| crystal | system | functional | remark | new Si-C bond length in the product [angstrom] | new O-C bond length in the product [angstrom] |
|---|---|---|---|---|---|
| a-SiO₂ with 4.1 surface OH sites per nm² | etch step (*O)3SiF + CF2(g) → (*O)2SiF-CF2-*O (CF2 inserting into the Si-O back bond), Si site with starting neighbours F 1.58 Å, O 1.60 Å, O 1.61 Å, O 1.63 Å, the 1.60 Å bond being cleaved, cell area 1.45 nm² | r²SCAN+rVV10 | one patch of a glass that a learned potential made; one site of one small amorphous model; the reference surface relaxed to a lower form; the surface is metastable, as it has a lower form | 1.89 | 1.37 |